Lu8AsP3Sb4 (#139) / PET-OMat-S (machine-learned potential) / volume per atom: 25 Å3/atom
C12H8N2S4 (P-1) / r²SCAN+D3(BJ) / volume per atom: 12 Å3/atom
Hf2NbMn3 (R-3m) / MACE-MPA-0 (machine-learned potential) / E_f: -0.2 eV atom⁻¹
Cs3RbIr2Cl2Br10 (#25) / SevenNet-l3i5 (machine-learned potential) / volume per atom: 35 Å3/atom
K2NiCl4 (I4/mmm) / LDA (remark: doubtful) / E_f: -1.6 eV atom⁻¹
TiCoSi (#189), +2.25% shear strain between [11-20] and [0001] / LAK / DOS near EF (about ±0.2 eV): 0.625 states/eV per atom
ZnTl3AsSe4 (P1), +1% biaxial strain in the (001) plane, other dimensions held / TM / calculated minimum vertical band gap: 0.302 eV
Ru3Ir (#156), -2.4% biaxial strain in the (0001) plane / GGA-PBEsol / lattice strain perpendicular to the (0001) planes: 1.315 %
In2GaP2As (#8) / PET-MAD-S 1.6 (machine-learned potential) / E_f: -0.4 eV atom⁻¹
Li2MnZrSe4 (#10), spins alternating (001) planes / r²SCAN / maximum spin magnetic moment on a single atom: 4.406 μ_B / energy difference ΔE with respect to the ferromagnetically initialised state: -1.33 meV per Mn atom / DOS near EF (about ±0.4 eV): 0.103 states/eV per atom
BaMg2LaCu (#123) / r²SCAN / E_f: 0.0 eV atom⁻¹
MgB4 (#62), +3.6% biaxial strain in the (001) plane, other dimensions held / PBEsol+D3(BJ) / calculated Eg: 0.2 eV
Ga3AlPAs3 (P3m1) / GGA-PBEsol / volume per atom: 22 Å3/atom
Ti6C5S (#12) / r²SCAN / volume per atom: 11 Å3/atom
Ag5CuO2Te (#123), on the lattice of Na5CuO2Te / r²SCAN / DOS near EF (about ±0.2 eV): 0.155 states/eV per atom
Rb3RhO4 (#139) / r²SCAN / volume per atom: 20 Å3/atom